Calculated properties

We ran HSE06//r²SCAN+rVV10 on the removal of one surface atom as InI3(g) on I-covered InP(110) at a coverage of 5.4 I atoms/nm², starting from the clean surface (cell area 1.47 nm²) (remark: not checked against measurements; a rebuilt layer, which a real surface needn't reach; an upper bound) and found that its lowest removal energy found among the sites, with any ligands supplied by the surface is 2.57 eV.